First-principles data

Crystal  Symmetry  Method  Remark  Net magnetic moment [μB per atom]
Y2SnS5  Imm2  r²SCAN  -  0.00
LiSc3As2TeS  R3m  r²SCAN  -  0.00
CaScAuB₃C₃Bi  R3  r2SCANh  -  0.00
MgRhBi  I4/mmm  r2SCAN+rVV10  -  0.00
TaVRe  Imma  r²SCAN  -  0.00
Co₂NiBe₆  P6̄2m  r²SCAN  -  0.00
PbLa₄Ti₄O₁₅  P3̄c1  r²SCAN  -  0.00
Zn₂Ga₂O₅  R3m  r²SCAN  -  0.00
BaSe2  C2221  r2SCAN+rVV10  -  0.00
Ga12O17F  Cm  r²SCAN  -  0.00
ZnGaGeN₃  C222  r²SCAN  -  0.00
Fe(IO3)3  P63  r2SCAN+U  -  0.00
LuAu₃In₂  P3̄m1  r²SCAN  -  0.00
NaLiC12  Immm  r²SCAN  -  0.00
MgAl₂TiN₄  Pmn2₁  r²SCAN  -  0.00
C49 HfSi₂  Cmcm  r2SCAN+D4  -  0.00
LuScSb₂  R3̄m  r²SCAN  -  0.00
TlYS₂  P6₃/mmc  r²SCAN  -  0.00
SiCH₃  P3̄  r2SCAN+rVV10  -  0.00
YHf3N5  Cmcm  r²SCAN  -  0.00
Li7Si2  P-3m1  r²SCAN  -  0.00
HgSe2  C2/c  r2SCAN+rVV10  -  0.00
KPrSnTeSe₂  P3m1  r2SCAN+rVV10  4f moments left out  0.00
calcite-type CrBO₃  -  r²SCAN  -  0.00
Ti6Nb2CN7  Imm2  r²SCAN  -  0.00
In₂AsSe  P4/mmm  r²SCAN  -  0.00
ZrSnO4  Cmmm  HSEsol  -  0.00
Li₅MgNbP₄  P4̄2m  HSE  -  0.00
β-MnO₂  -  r²SCAN  -  0.00
YNiAs  P6₃/mmc  GGA-PBEsol  -  0.00
Cs₃ScSi₂O₆F₂  P3̄m1  r²SCAN  -  0.00
ordered Hg₀.₅Cd₀.₅S  I4̄2d  r2SCAN+rVV10  -  0.00